Q: What does GGA-PBEsol give for the band of the bend of OH bonded to Si (the lower in wavenumber of 2 such; 2 modes per cell) at the reacting site before the step O-H* + O-HfCl3* → (O)2HfCl2* + HCl (earlier: HfCl4 binds at O-H and loses Cl as HCl) on SiO₂ (amorphous, surface OH: 4.1 nm⁻²) (1.5 nm² per periodic cell) (remark: not checked against measurements; one small patch, and a learned potential made the glass; rough, from few k-points)?
A: The IR band intensity per simulation cell (sum over both field directions parallel to the surface) is 590 km/mol.

Q: What does GGA-PBEsol give for the band of the symmetric N-H stretch of weakly hydrogen-bonded NH2 bonded to Hf and Si (one mode per cell) at the reacting site before the step N-H* + N-HfCl3* → (N)2HfCl2* + HCl (earlier: HfCl4 binds at N-H and loses Cl as HCl) on β-Si₃N₄(0001) with NH₂ and NH coverages of 6.0 and 6.0 nm⁻² (1.5 nm² per periodic cell) (remark: not checked against measurements; rough, from few k-points)?
A: The IR band intensity per simulation cell (sum over both field directions parallel to the surface) is 200 km/mol.

Task: estimate the GGA-PBEsol result for the band of the Si-H stretch of SiH bonded to three Si (one mode per cell) at the reacting site before the step Si-H* + B2H6 → Si-B2H5* + H2 on H-passivated Si(100)-2×1 surface made up of H–Si–Si–H dimers (1.2 nm² per periodic cell) (remark: not checked against measurements; rough, from few k-points).
Answer: IR band intensity per simulation cell (sum over both field directions parallel to the surface) 19 km/mol

Q: What does r2SCAN+rVV10 give for the band of the Hf-O stretch of O bonded to three Hf and Si (mixed with the skeletal bend at Si bonded to two Cl, two O and Si; one mode per cell) at the reacting site after the step O-H* + Si2Cl6 → O-Si(SiCl3)Cl2* + HCl (SiCl3 = trichlorosilyl) on hydroxylated m-HfO₂(1̄11) with 2.3 terminal and 2.3 bridging OH groups per nm² (1.3 nm² per periodic cell) (remark: not checked against measurements; the product may have lower forms; less sure, as it couples to atoms that were held)?
A: The infrared intensity per cell for polarization perpendicular to the surface is 1.8 km/mol.